Calculated properties

Q: What does PBEsol give for ordered PbGe0.5Sn0.5 (P3m1) (-1.6% biaxial strain in the (0001) plane) (remark: without LO-TO splitting)?
A: The highest phonon wavenumber at q = 0 (without LO–TO splitting) is 181 cm^-1.

Task: estimate the r²SCAN+D3(BJ) result for PtHf2Se3Te3 (Cm) (-3% uniaxial strain along [010], other dimensions held) (remark: without LO-TO splitting).
Answer: highest phonon wavenumber at q = 0 (without LO–TO splitting) 224 cm^-1